We ran PET-OMat-S (machine-learned potential) on substitutional indium on the germanium site in Ge1 Si7 (#31) (substitution level 1/4) and found that its energy of substitution is 1.17 eV.